First-principles data

Compound & Symmetry & Case & Functional & Remark & Result \\
\hline
orthorhombic Sb2Se3 & Pnma & Au on Sb's site, on the 4c site with 6 Se neighbours at a mean 2.95 Å & G0W0@r2SCAN + r2SCAN+rVV10 relaxation energies & spin-orbit coupling matters here, and is left out; less sure for a partly filled d or f shell; a charge may not be stable; not converged with the cell's size; not checked against measurements & transition level above valence band (0/-1) 0.61 eV; transition level above valence band (-1/-2) 0.65 eV \\
amorphous Ga-Zn mixed oxide with a molar Ga-to-Zn ratio of 5:1 & - & Ga atom (bonded to 4 O and 1 H; to 4 O without the defect; 1.71 Å from the defect) at interstitial H (charge -1; as H on metal; nearest metals Ga at 1.6 Å, Ga at 1.7 Å, Ga at 2.8 Å, Ga at 3.0 Å and Ga at 3.1 Å) & HSE06 on r2SCAN geometries & such values missed their lab check; a learned potential made the glass; usually not the lowest form at this charge & quadrupole coupling C_Q of ⁷¹Ga 17.9 MHz \\
m-hafnium oxide & - & defect pair of F at the O position and Y at the Hf position (F_O–Y_Hf), charge -1, spin 1/2, on the O site with 3 Hf at a mean 2.08 Å, about C1 symmetry, nucleus: Hf with 7 O at 2.07 to 2.25 Å, 3.19 Å from the atom with the most spin & DD-PBE0 on HSE06 geometries & - & net spin on the atom (in its Voronoi cell) 0.166 electrons \\
homogeneous gas reaction in which HfF4 and GeH4 swap ligands to yield HfHF3 and GeH3F & - & - & collision-limit rate theory on PW6B95-D3(BJ)//ωB97X-D3(BJ) & not checked against measurements; no saddle was found, and the real rate may be far lower & log10 of an upper bound on the rate constant in cm³ molecule⁻¹ s⁻¹ (100 °C, high-pressure limit) -30.6; log10 of an upper bound on the rate constant in cm³ molecule⁻¹ s⁻¹ (200 °C, high-pressure limit) -25.8; log10 of an upper bound on the rate constant in cm³ molecule⁻¹ s⁻¹ (300 °C, high-pressure limit) -22.7; log10 of an upper bound on the rate constant in cm³ molecule⁻¹ s⁻¹ (400 °C, high-pressure limit) -20.5 \\